Calculated properties

With r²SCAN+rVV10, we obtain for Pt substituting for Ir (site 2 of 2) in RuIr3 (I4/mmm) (1 in 24) (remark: doubtful) a substitution energy of 0.3 eV.

With MACE-MPA-0 (machine-learned potential), we obtain for a manganese dopant on a ruthenium site (13-fold site) in MoRu3Si2 (P4/mmm) (substituted fraction x = 1/12) a substitution energy of 0.5 eV.

With PBEsol, we obtain for an indium dopant on an iron site in α′-CoFe (substituted fraction x = 1/16) a substitution energy of 0.6 eV.

With optB88-vdW, we obtain for a bismuth dopant on a tellurium site (site 1 of 2) in Zn8S3Se3Te2 (P3m1) (substituted fraction x = 1/6) (remark: doubtful: it includes the strain energy of another functional's geometry) a substitution energy of 1.7 eV.

Calculations on an aluminum dopant on a palladium site in TaPd (P4/nmm) (substituted fraction x = 1/16) with MACE-MPA-0 (machine-learned potential) yield a substitution energy of 0.3 eV.

Calculations on a mercury dopant on a gallium site (site 2 of 2) in MgZrGa6 (P4/mmm) (substituted fraction x = 1/24) with BEEF-vdW (remark: doubtful: it includes the strain energy of another functional's geometry) yield a substitution energy of 0.8 eV.

Calculations on a nitrogen dopant on a carbon site (site 2 of 4) in Hf5Ti2C7 (C2/m) (substituted fraction x = 1/21) with HSE06 yield a substitution energy of -2.3 eV.

Calculations on an iron dopant on a sulfur site in SO3 (P2_1/c) (substituted fraction x = 1/8) with r²SCAN (remark: doubtful: it includes the strain energy of another functional's geometry) yield a substitution energy of 1.7 eV.

With PBEsol, we obtain for a chlorine dopant on an oxygen site (site 2 of 6) in NbTi3O8 (Pmm2) (substituted fraction x = 1/16) a substitution energy of 2.8 eV.

Calculations on Te substituting for Se (3-fold site) in LaZr4Se8 (R-3m) (1 in 16) with BEEF-vdW (remark: doubtful: it includes the strain energy of another functional's geometry) yield a substitution energy of 0.8 eV.

Calculations on Au substituting for Rh in Mg2RhAl3 (R-3m) (1 in 4) with optB86b-vdW (remark: doubtful: it includes the strain energy of another functional's geometry) yield a substitution energy of 1.3 eV.

Calculations on Cu substituting for Ti (site 2 of 2) in D024 TiPt3 (P63/mmc) (1 in 8) with PBEsol yield a substitution energy of 2.7 eV.

With HSE06, we obtain for a gallium dopant on a silicon site (4-fold site) in Sr2MgAu4Si3 (P-4m2) (substituted fraction x = 1/12) a substitution energy of -0.3 eV.

Calculations on a tantalum dopant on a niobium site in KNaLaNbO5 (P4/nmm) (substituted fraction x = 1/4) with PET-OMat-S (machine-learned potential) yield a substitution energy of -1.0 eV.

Calculations on Se substituting for Te (next to 3 Sc) in Sc2GeSb2Te7 (P-3m1) (1 in 21) with r²SCAN+rVV10 yield a substitution energy of -0.7 eV.

Calculations on a cadmium dopant on a gallium site (site 5 of 6) in Ga6AlSb7 (P1) (substituted fraction x = 1/12) with HSE06 (remark: doubtful: it includes the strain energy of another functional's geometry) yield a substitution energy of 0.9 eV.

With SevenNet-l3i5 (machine-learned potential), we obtain for a palladium dopant on a gold site in MgYAuCu (F-43m) (substituted fraction x = 1/8) a substitution energy of -0.1 eV.

With HSE06, we obtain for Ta substituting for In in rock-salt InAs (Fm-3m) (1 in 16) (remark: doubtful) a substitution energy of -0.5 eV.

With TM, we obtain for a lead dopant on a copper site (site 2 of 2) in mohite (Cu2SnS3) (substituted fraction x = 1/12) (remark: doubtful: it includes the strain energy of another functional's geometry) a substitution energy of 1.0 eV.

Calculations on a cadmium dopant on a hafnium site (14-fold site) in Hf3AlN (Cmcm) (substituted fraction x = 1/18) with OFR2 (remark: doubtful: it includes the strain energy of another functional's geometry) yield a substitution energy of 2.7 eV.

With PBEsol, we obtain for an iron dopant on a cobalt site in CoPd3Ni4 (C2/m) (substituted fraction x = 1/4) a substitution energy of -0.4 eV.

Calculations on a boron dopant on a carbon site (next to 4 Si) in SnSi5C6 (C222) (substituted fraction x = 1/12) with r²SCAN yield a substitution energy of 2.2 eV.

With HSE06, we obtain for a tellurium dopant on a sulfur site in CaAg2GaS4 (I-42m) (substituted fraction x = 1/16) a substitution energy of 0.5 eV.

With optB88-vdW, we obtain for a fluorine dopant on a sulfur site in AgHS (C2/m) (substituted fraction x = 1/16) (remark: doubtful: it includes the strain energy of another functional's geometry) a substitution energy of -0.4 eV.